Calculated properties

When the etch step (*Cl)(*PCl)InCl2 → the surface without it + InCl3(g) (InCl3 leaving; once the site has reacted with 3 Cl2) on bare InP(110) (1.47 nm² cell) is calculated with r2SCAN+rVV10 (remark: not checked against measurements; it's only for a move to another site), the ΔEr for forming the adsorbed products, before they desorb is 0.00 eV.